Calculated properties

r2SCAN run on L12 hafnium trialuminide finished: interband ε2 (3 eV) = 16, interband ε2 (5 eV) = 11
r2SCAN run on BiMgO3 (No. 62) finished: interband ε2 (0.5 eV) = 24, interband ε2 (0.75 eV) = 7.2, interband ε2 (1 eV) = 0.71, interband ε2 (1.25 eV) = 0.15, interband ε2 (1.5 eV) = 0.15, interband ε2 (2 eV) = 2.2
r2SCAN run on YFe2Al (No. 51) finished: interband ε2 (3 eV) = 14, interband ε2 (5 eV) = 6.1
r2SCAN run on Pd2PtCu (No. 65) finished: interband ε2 (0.5 eV) = 109, interband ε2 (0.75 eV) = 53, interband ε2 (1 eV) = 35, interband ε2 (1.25 eV) = 25, interband ε2 (1.5 eV) = 21, interband ε2 (2 eV) = 16
r2SCAN run on Sr2Au3Zn5 (No. 115) finished: interband ε2 (3 eV) = 6.1, interband ε2 (5 eV) = 5.7
r2SCAN+rVV10 run on Ba2CaIn2Bi4 (No. 12) finished: interband ε2 (3 eV) = 18, interband ε2 (5 eV) = 6.0
r2SCAN run on Y3ScAu2 (Pmc21) finished: interband ε2 (3 eV) = 9.6, interband ε2 (5 eV) = 5.7
r2SCAN run on MgZrRhGa (F-43m) finished: interband ε2 (3 eV) = 14, interband ε2 (5 eV) = 8.0
r2SCAN run on Cu15Al4Si (P4/mmm) finished: interband ε2 (0.5 eV) = 52, interband ε2 (0.75 eV) = 19, interband ε2 (1 eV) = 7.1, interband ε2 (1.25 eV) = 4.1, interband ε2 (1.5 eV) = 4.0, interband ε2 (2 eV) = 4.8
r2SCAN run on La5Ni5Zn2 (C2/m) finished: interband ε2 (0.5 eV) = 87, interband ε2 (0.75 eV) = 48, interband ε2 (1 eV) = 33, interband ε2 (1.25 eV) = 26, interband ε2 (1.5 eV) = 26, interband ε2 (2 eV) = 22
r2SCAN run on Ca3LaIr2 (No. 12) finished: interband ε2 (3 eV) = 11, interband ε2 (5 eV) = 5.3
r2SCAN run on cubic GaV4Se8 finished: interband ε2 (3 eV) = 9.2, interband ε2 (5 eV) = 9.5
r2SCAN run on ScAg8In2 (No. 12) finished: interband ε2 (0.5 eV) = 93, interband ε2 (0.75 eV) = 70, interband ε2 (1 eV) = 52, interband ε2 (1.25 eV) = 38, interband ε2 (1.5 eV) = 32, interband ε2 (2 eV) = 22
r2SCAN run on NbPtSi (Pnma) finished: interband ε2 (0.5 eV) = 49, interband ε2 (0.75 eV) = 26, interband ε2 (1 eV) = 21, interband ε2 (1.25 eV) = 23, interband ε2 (1.5 eV) = 26, interband ε2 (2 eV) = 21
r2SCAN run on NiRuSi2 (P21) finished: interband ε2 (0.5 eV) = 18, interband ε2 (0.75 eV) = 20, interband ε2 (1 eV) = 23, interband ε2 (1.25 eV) = 19, interband ε2 (1.5 eV) = 14, interband ε2 (2 eV) = 14
r2SCAN run on Sr3In2Sn4 (No. 12) finished: interband ε2 (3 eV) = 18, interband ε2 (5 eV) = 4.9